orthorhombic nickel aluminum oxide [#74], neutral missing Al atom (4-fold site), 28-atom supercell
functional: DSH
calculated width of the largest electronic gap close to E_F: 3.167 eV
calculated E_LUMO − E_HOMO: 0.000 eV
total spin moment per cell: 5 μB
maximum site-projected spin moment: 1.644 μB
expt.: undoped NiAl2O4 (spinel, Fd-3m): optical gap = 3.34 eV (ceramic, 298 K, UV-Vis absorption)

tetragonal In2GaP3 [#115], neutral missing Ga atom, 24-atom supercell
functional: HSE06
calculated width of the largest electronic gap close to E_F: 0.940 eV
calculated E_LUMO − E_HOMO: 0.000 eV